bare β-Si3N4(0001), Cl atom (bonded to Si of the surface) of reacted SiH2Cl2 (split into ClH2Si (on N and Si) and Cl (on Si)), coverage 0.67 per nm² by PBEsol ΔSCF on r2SCAN+rVV10 geometries (remark: its lab check passed, but had no case like this; the surface is metastable, as it has a lower form; other products may be lower) => chlorine 2p3/2 ionisation energy referred to the adsorbate-free surface's vacuum level after calibration against a single measured line 205.17 eV
pristine α-Al2O3(0001), Cl atom (bonded to Al, and to Al of the surface) of intact adsorbed AlMe2Cl, adsorbed at an areal density of 0.73/nm² by HSE06 ΔSCF on r2SCAN+rVV10 geometries (remark: its lab check passed, but had no case like this) => chlorine 2p3/2 ionisation energy referred to the adsorbate-free surface's vacuum level after calibration against a single measured line 204.87 eV
clean Si-Co-Si trilayer-terminated CoSi2(111), Cl atom (bonded to Zr, and to Si of the surface; one of 2 alike) of intact adsorbed ZrCl4, adsorbed at an areal density of 0.91/nm² by PBEsol ΔSCF on r2SCAN+rVV10 geometries (remark: its lab check passed, but had no case like this; at best metastable, as a reacted form is lower) => Cl 2p3/2 core-electron binding energy (CEBE) from EF on a scale anchored to one measured line 198.82 eV
Ru(0001) with one hcp-bound O atom per four top-layer Ru atoms (2×2 periodicity), Cl atom (bonded to 3 Ru of the surface) of reacted TiCl4 (split into Cl3Ti (on O and Ru) and Cl (on Ru)), adsorbed at an areal density of 0.99/nm² by RPBE ΔSCF on r2SCAN+rVV10 geometries (remark: its lab check passed, but had no case like this; other products may be lower) => Cl 2p3/2 core-electron binding energy (CEBE) from EF on a scale anchored to one measured line 198.84 eV
dehydrated amorphous SiO2 surface exposing strained silicon atoms and bearing 1.4 free OH groups per square nanometer, Cl atom (bonded to Al; one of 3 alike) of intact adsorbed AlCl3, adsorbed at an areal density of 0.69/nm² by PBEsol ΔSCF on r2SCAN+rVV10 geometries (remark: its lab check passed, but had no case like this; one small patch, and a learned potential made the glass; the surface is metastable, as it has a lower form; at best metastable, as a reacted form is lower) => chlorine 2p3/2 ionisation energy referred to the adsorbate-free surface's vacuum level after calibration against a single measured line 204.52 eV
bare NiAl (110) substrate, Cl atom (bonded to W) of intact adsorbed WCl5, adsorbed at an areal density of 1.08/nm² by PBEsol ΔSCF on r2SCAN+rVV10 geometries (remark: its lab check passed, but had no case like this; a charge-transfer final state, so the main line may lie higher) => Cl 2p3/2 core-electron binding energy (CEBE) from EF on a scale anchored to one measured line 197.35 eV
InGaZnO4 (amorphous, 6.9 surface OH per nm²), Cl atom (in Cl3Hf; bonded to Hf; one of 2 alike) of the adsorbed product of the step O-H* + HfCl4 → O-HfCl3* + HCl, adsorbed at an areal density of 0.86/nm² by HSE06 ΔSCF on r2SCAN+rVV10 geometries (remark: its lab check passed, but had no case like this; one small patch, and a learned potential made the glass; the surface is metastable, as it has a lower form; the product may have lower forms) => chlorine 2p3/2 ionisation energy referred to the adsorbate-free surface's vacuum level after calibration against a single measured line 204.06 eV
gaseous dichlorodioxotungsten (WO2Cl2), Cl atom (bonded to W; one of 2 alike), isolated, in vacuum by HSE06 ΔSCF on r2SCAN+rVV10 geometries (remark: its lab check passed, but lacked some of these elements) => EB(Cl 2p3/2) (E_vac = 0, calibrated to one experimental line) 206.92 eV, Cl 2p3/2 core-level shift with respect to H-bound Cl in gaseous HCl -0.47 eV